Task: estimate the GGA-PBEsol result for K3NbO2S2 (Fmm2).
Answer: Debye temperature ΘD from the average sound velocity 212.5 K

Task: estimate the r²SCAN result for CaLaPdAg (No. 6).
Answer: Debye temperature ΘD from the average sound velocity 195.8 K

Task: estimate the GGA-PBEsol result for Zn₂SiF₈ (No. 12).
Answer: Debye temperature ΘD from the average sound velocity 393.9 K

Q: What does PET-MAD-S 1.6 (machine-learned potential) give for TaMo2BC (Pmc21)?
A: The Debye temperature ΘD from the average sound velocity is 491.0 K.

Task: estimate the PET-OMat-S (machine-learned potential) result for Au₉Cu (No. 10) (remark: doubtful).
Answer: Debye temperature ΘD from the average sound velocity 116.7 K

Q: What does r²SCAN give for Sc3As2S (C2/m)?
A: The Debye temperature ΘD from the average sound velocity is 472.0 K.

Task: estimate the GGA-PBEsol result for La₂Ru₂Ga₂C (No. 12).
Answer: Debye temperature ΘD from the average sound velocity 274.4 K

Task: estimate the PET-MAD-S 1.6 (machine-learned potential) result for Mg₆Y₆Rh₂Ag₂ZnAu (No. 174).
Answer: Debye temperature ΘD from the average sound velocity 244.8 K

Q: What does GGA-PBEsol give for Sr₂Ag₂Ge (No. 15)?
A: The Debye temperature ΘD from the average sound velocity is 202.8 K.

Q: What does GGA-PBEsol give for Ti2VFe (P4/mmm)?
A: The Debye temperature ΘD from the average sound velocity is 458.4 K.

Q: What does GGA-PBEsol give for AgCo₂NiF₈ (No. 65) (remark: not the ground state)?
A: The Debye temperature ΘD from the average sound velocity is 336.5 K.

Q: What does GGA-PBEsol give for MgZr2Sn (I4/mmm)?
A: The Debye temperature ΘD from the average sound velocity is 338.7 K.

Q: What does GGA-PBEsol give for AgZnGaS₃ (No. 8)?
A: The Debye temperature ΘD from the average sound velocity is 292.3 K.

Q: What does GGA-PBEsol give for HfZrBi (No. 107)?
A: The Debye temperature ΘD from the average sound velocity is 258.6 K.

Task: estimate the PET-OMAD-S (machine-learned potential) result for ordered BaMgAgAl₀.₂₅Ga₀.₇₅ (No. 160).
Answer: Debye temperature ΘD from the average sound velocity 186.8 K

Q: What does GGA-PBEsol give for Pb₃CdSeTe₃ (No. 8)?
A: The Debye temperature ΘD from the average sound velocity is 167.3 K.

Task: estimate the GGA-PBEsol result for Pb₂CdSe₃ (No. 164).
Answer: Debye temperature ΘD from the average sound velocity 192.4 K

Q: What does PET-OMat-S (machine-learned potential) give for Fe3Ni2Cu (C2)?
A: The Debye temperature ΘD from the average sound velocity is 394.1 K.

Q: What does r²SCAN give for Zr₄CO (No. 10)?
A: The Debye temperature ΘD from the average sound velocity is 377.7 K.

Task: estimate the r²SCAN result for HfZr5Au2N2 (I4/mmm).
Answer: Debye temperature ΘD from the average sound velocity 369.5 K

Q: What does GGA-PBEsol give for Y2SiSe (R-3m)?
A: The Debye temperature ΘD from the average sound velocity is 334.2 K.

Task: estimate the HSE result for ordered Cs₀.₅K₀.₅O₄Br₀.₅Cl₀.₅ (No. 160).
Answer: Debye temperature ΘD from the average sound velocity 154.6 K

Q: What does GGA-PBEsol give for La₂Ir₂Cu (No. 71)?
A: The Debye temperature ΘD from the average sound velocity is 185.8 K.

Q: What does PET-OMAD-S (machine-learned potential) give for K₄InBr₄Cl (No. 87)?
A: The Debye temperature ΘD from the average sound velocity is 158.7 K.

Q: What does GGA-PBEsol give for MgSc2Se (R-3m)?
A: The Debye temperature ΘD from the average sound velocity is 343.2 K.

Task: estimate the r²SCAN result for BaHBrCl (No. 6).
Answer: Debye temperature ΘD from the average sound velocity 170.7 K

Q: What does PET-MAD-S 1.6 (machine-learned potential) give for Mg3SnSTe3 (Cm)?
A: The Debye temperature ΘD from the average sound velocity is 246.0 K.

Q: What does MACE-MPA-0 (machine-learned potential) give for Ta2CuCo3Al3 (Amm2)?
A: The Debye temperature ΘD from the average sound velocity is 361.7 K.

Q: What does GGA-PBEsol give for Ti₅In (No. 65)?
A: The Debye temperature ΘD from the average sound velocity is 362.2 K.

Task: estimate the GGA-PBEsol result for Ti₆RuCu₅ (No. 35).
Answer: Debye temperature ΘD from the average sound velocity 415.7 K

Task: estimate the GGA-PBEsol result for ordered Cd₀.₂Zn₀.₈Se₀.₈Te₀.₂ (No. 44).
Answer: Debye temperature ΘD from the average sound velocity 238.2 K

Task: estimate the MACE-MPA-0 (machine-learned potential) result for TiCoIr (No. 74).
Answer: Debye temperature ΘD from the average sound velocity 363.5 K